rev-vdW-DF2//r²SCAN+rVV10 gives the reaction O-H* + O-Hf(NEtMe)3* → (O)2Hf(NEtMe)2* + HNEtMe (later ligand exchange; following O-H* + Hf(NEtMe)4 → O-Hf(NEtMe)3* + HNEtMe; the grafted Hf is bonded to two O and one OH of the surface) on amorphous HfO2 with 6.7 OH groups per square nanometer (surface cell area 1.19 nm²) (remark: r2SCAN+rVV10 missed its lab check on barriers; one patch of a glass that a learned potential made; other bonds change too) an overall activation energy, largest rise from any state to a later one, with desorption included of 1.03 eV.